Simulation summary

Within r2SCAN, the 18 In atoms in amorphous In-Ga-Zn-O (In:Ga:Zn = 1:2:1) (defect-free, quenched sample 8) (remark: such values missed their lab check, which had only other elements; a learned potential made the glass) is found to have a mean absolute ¹¹⁵In quadrupolar coupling constant C_Q over all sites of 217 MHz, a site-averaged magnitude of the ¹¹⁵In NMR quadrupolar coupling C_Q (7 sites with 5 O in the first coordination shell) of 260 MHz and a site-averaged magnitude of the ¹¹⁵In NMR quadrupolar coupling C_Q (11 sites with 6 O in the first coordination shell) of 190 MHz.

Within r2SCAN, the 48 In atoms in amorphous In-Ga-Zn-O (In:Ga:Zn = 4:1:1) (defect-free, quenched sample 5) (remark: such values missed their lab check, which had only other elements; a learned potential made the glass) is found to have a mean absolute ¹¹⁵In quadrupolar coupling constant C_Q over all sites of 204 MHz, a site-averaged magnitude of the ¹¹⁵In NMR quadrupolar coupling C_Q (20 sites with 5 O in the first coordination shell) of 240 MHz and a site-averaged magnitude of the ¹¹⁵In NMR quadrupolar coupling C_Q (28 sites with 6 O in the first coordination shell) of 178 MHz.

The 24 In atoms in indium gallium oxide (amorphous, 1 In per 2 Ga) (defect-free, quenched sample 4) was studied in r2SCAN (remark: such values missed their lab check, which had only other elements; a learned potential made the glass), where its mean absolute ¹¹⁵In quadrupolar coupling constant C_Q over all sites equals 205 MHz, its site-averaged magnitude of the ¹¹⁵In NMR quadrupolar coupling C_Q (10 sites with 5 O in the first coordination shell) equals 212 MHz and its site-averaged magnitude of the ¹¹⁵In NMR quadrupolar coupling C_Q (13 sites with 6 O in the first coordination shell) equals 200 MHz.

The 48 In atoms in indium gallium oxide (amorphous, 2 In per 1 Ga) (defect-free, quenched sample 3) was studied in HSE06 on r2SCAN geometries (remark: such values missed their lab check, which had only other elements; a learned potential made the glass), where its mean absolute ¹¹⁵In quadrupolar coupling constant C_Q over all sites equals 200 MHz, its site-averaged magnitude of the ¹¹⁵In NMR quadrupolar coupling C_Q (17 sites with 5 O in the first coordination shell) equals 237 MHz and its site-averaged magnitude of the ¹¹⁵In NMR quadrupolar coupling C_Q (30 sites with 6 O in the first coordination shell) equals 180 MHz.